First-principles data

r²SCAN+rVV10 predicts that the etch step (*CH2)(*O)2SiF + HF(g) + H2O(g) → (*O)2SiF2 + *CH3 + H2O(g) (HF breaking the Si-C back bond, with H2O as the proton's relay; CH2 in place of one of the site's O neighbours) on hydroxylated (101) surface of α-cristobalite SiO<sub>2</sub> with 4.9 single silanol groups nm⁻² (1.63 nm² slab cell) (remark: not checked against measurements) has a co-adsorption energy of both molecules before reaction (negative if bound) of -1.31 eV, a reaction energy (from the separated reactants to the separated products) of -0.57 eV, a reaction energy (from the separated reactants to the separated products, at the best site found) of -0.65 eV, a reaction energy (from the separated reactants to the adsorbed products, before desorption) of -1.16 eV and a desorption energy of the gaseous product of 0.59 eV.